First-principles data

- CuSn2SeS3 (R-3m, rhombohedral), neutral point defect C(i), 28-atom supercell, referenced to the pure elements: PBEsol formation energy E_f 2.83 eV
- BiNbO4 (I41/a), neutral Nb vacancy, 24-atom cell, from the pure elements: TM (remark: doubtful: it includes the strain energy of another functional's geometry) formation energy E_f 13.57 eV